Computed values

LAK on r2SCAN geometries predicts that an O atom (bonded to 1 Ga and 2 Zn; to 2 In and 2 Zn without the defect; 1.72 Å from the defect) at an O vacancy (charge +2; the missing O was bonded to 2 Ga and 1 Zn; nearest metals Ga at 1.9 Å, Zn at 1.9 Å, Ga at 2.0 Å, Zn at 3.2 Å and Zn at 3.3 Å) in amorphous InGaZnO$_4$ cooled from the melt at 3 K/ps (remark: such values missed their lab check; a learned potential made the glass) has a C_Q(¹⁷O) of 4.57 MHz.